BeP₂ (beryllium diphosphide) (space group C2/c, no. 15), carriers: electrons
functional: PBEsol, with the gap widened to HSE06's
electronic part of the relative permittivity after widening the bandgap to that of HSE06: 8.8
static dielectric constant ε_0 with a scissor correction to the HSE06 gap: 9.0

NaHoSe₂ (space group R3̄m, no. 166), carriers: electrons
functional: PBEsol, with the gap widened to HSE06's
remark: 4f levels left out
electronic part of the relative permittivity after widening the bandgap to that of HSE06: 5.6
static dielectric constant ε_0 with a scissor correction to the HSE06 gap: 15.2

Rb2Tl2PbO6 (space group C2/m)
functional: PBEsol, with the gap widened to HSE06's
electronic part of the relative permittivity after widening the bandgap to that of HSE06: 4.0
static dielectric constant ε_0 with a scissor correction to the HSE06 gap: 11.5

TlYS₂ (space group R3̄m, no. 166), carriers: holes
functional: PBEsol, with the gap widened to HSE06's
electronic part of the relative permittivity after widening the bandgap to that of HSE06: 6.6
static dielectric constant ε_0 with a scissor correction to the HSE06 gap: 27.8

delafossite silver aluminate (space group R3̄m, no. 166), carriers: holes
functional: PBEsol, with the gap widened to HSE06's
electronic part of the relative permittivity after widening the bandgap to that of HSE06: 5.1
static dielectric constant ε_0 with a scissor correction to the HSE06 gap: 9.6

WTeSe (space group P6₃mc, no. 186), carriers: holes
functional: PBEsol, with the gap widened to HSE06's
electronic part of the relative permittivity after widening the bandgap to that of HSE06: 14.1
static dielectric constant ε_0 with a scissor correction to the HSE06 gap: 14.8

β-GaS (space group P63/mmc)
functional: PBEsol, with the gap widened to HSE06's
electronic part of the relative permittivity after widening the bandgap to that of HSE06: 5.9
static dielectric constant ε_0 with a scissor correction to the HSE06 gap: 8.1

WMoSe₄ (space group P6̄m2, no. 187), carriers: holes
functional: PBEsol, with the gap widened to HSE06's
electronic part of the relative permittivity after widening the bandgap to that of HSE06: 12.1
static dielectric constant ε_0 with a scissor correction to the HSE06 gap: 12.4

c-Zr3N4 (space group I-43d)
functional: PBEsol, with the gap widened to HSE06's
electronic part of the relative permittivity after widening the bandgap to that of HSE06: 10.7
static dielectric constant ε_0 with a scissor correction to the HSE06 gap: 41.1

InTe (space group P63/mmc), carriers: holes
functional: PBEsol, with the gap widened to HSE06's
electronic part of the relative permittivity after widening the bandgap to that of HSE06: 7.6
static dielectric constant ε_0 with a scissor correction to the HSE06 gap: 9.8

BAs (boron arsenide) (space group P6₃mc, no. 186), carriers: holes
functional: PBEsol, with the gap widened to HSE06's
electronic part of the relative permittivity after widening the bandgap to that of HSE06: 9.0
static dielectric constant ε_0 with a scissor correction to the HSE06 gap: 9.1

MoS₂ (molybdenum disulfide) (space group P6₃/mmc, no. 194)
functional: PBEsol, with the gap widened to HSE06's
electronic part of the relative permittivity after widening the bandgap to that of HSE06: 11.5
static dielectric constant ε_0 with a scissor correction to the HSE06 gap: 11.7

InAlO₃ (space group R3c, no. 161), carriers: electrons
functional: PBEsol, with the gap widened to HSE06's
electronic part of the relative permittivity after widening the bandgap to that of HSE06: 3.8
static dielectric constant ε_0 with a scissor correction to the HSE06 gap: 12.8

WSe₂ (tungsten diselenide) (space group P6̄m2, no. 187), carriers: electrons
functional: PBEsol, with the gap widened to HSE06's
electronic part of the relative permittivity after widening the bandgap to that of HSE06: 12.2
static dielectric constant ε_0 with a scissor correction to the HSE06 gap: 12.5

SrTi₂O₅ (space group Cmcm, no. 63)
functional: PBEsol, with the gap widened to HSE06's
electronic part of the relative permittivity after widening the bandgap to that of HSE06: 4.8
static dielectric constant ε_0 with a scissor correction to the HSE06 gap: 72.1

InSiSe3 (space group R-3), carriers: electrons
functional: PBEsol, with the gap widened to HSE06's
electronic part of the relative permittivity after widening the bandgap to that of HSE06: 8.1
static dielectric constant ε_0 with a scissor correction to the HSE06 gap: 15.0